Calculated properties

## a free-standing (110) film of 8 cation layers cut from polar orthorhombic (Pca21) ZrO2, polar axis c, 1×2 cell, bare
r2SCAN+rVV10 results
remark: not checked against measurements
average bond length in cation layer 1 from the surface (averaged over both surfaces): 2.075 Å
average bond length in cation layer 2 from the surface (averaged over both surfaces): 2.143 Å
average bond length in cation layer 3 from the surface (averaged over both surfaces): 2.144 Å
average bond length in cation layer 4 from the surface (averaged over both surfaces): 2.148 Å